Computed values

## CuHS (space group Pmn21)
r²SCAN+D4 results
net spin moment: 0.00 μB/atom

## TiTaH3 (space group R3m)
r2SCAN results
net spin moment: 0.00 μB/atom

## CaMgAs (space group P4/nmm, No. 129)
r2SCAN results
net spin moment: 0.33 μB/atom

## Li₂(BF₄)F (space group I4₁/amd, No. 141)
r2SCAN results
net spin moment: 0.00 μB/atom

## Au4Hg3 (space group R-3m)
r2SCAN results
net spin moment: 0.00 μB/atom

## CsTi₂Cu₂As₄ (space group C222, No. 21)
r2SCAN results
net spin moment: 0.00 μB/atom

## CaLa₂Te₄ (space group I-42d, No. 122)
r²SCAN+rVV10 results
net spin moment: 0.00 μB/atom

## Ag₂SrSiSe₄ (space group I222, No. 23)
r²SCAN+rVV10 results
net spin moment: 0.00 μB/atom